Simulation summary

formula, case, functional, splitting between the two lowest-energy electron configurations found (R = 1.4 Å) [eV]
isolated system of one neutral arsenic atom and one neutral molybdenum atom, lowest electronic state found, scalar-relativistic r2SCAN, 0.55